First-principles data

At the r2SCAN+DMFT at 600 K with a fixed double counting, paramagnetic, with an assumed rate for phonons level, AlCo₃Na₂Ni₂O₁₂ (C2/m) (double counting: fixed, bands: r2scan, kelvin: 600) (remark: with mostly assumed scattering) shows an electrical resistivity ρ of the paramagnetic phase at 600 K from DMFT of 830 micro-ohm cm.
At the r²SCAN level, the (-111) facet of Bi₆O₁₂Pb (P-1) shows an ionisation energy of 5.01 eV.